DFT results

Tl2AgDy [I4/mmm, no. 139] by DFT-r2SCAN -> bulk modulus 65 GPa
CuPt-ordered AlGaAs2 by phonons at Γ and the response to a field (r2SCAN) -> static permittivity, as AMSET was given it 11.8, polar phonon's effective energy 40 meV
Sn2Cu [Fm-3m, no. 225] by the bands' velocities (r2SCAN, with PBEsol's spin-orbit correction) -> plasma energy in r2SCAN, with any correction for spin-orbit coupling 8.59 eV
Mg2InTaO6 [R3] by DFT-HSE06 -> lattice thermal conductivity along a at 300 K by the Boltzmann equation in HSE06 7.81 W/(m K), lattice thermal conductivity along b at 300 K by the Boltzmann equation in HSE06 7.81 W/(m K), lattice thermal conductivity along c at 300 K by the Boltzmann equation in HSE06 8.36 W/(m K), free path beyond which half of the heat is carried at 300 K by the Boltzmann equation in HSE06 57.5 nm, mean lattice thermal conductivity with one isotope of each element at 300 K by the Boltzmann equation in HSE06 8.01 W/(m K), share of the heat-carrying phonons' scattering that is by four-phonon collisions at 300 K by the Boltzmann equation in HSE06 4.1 %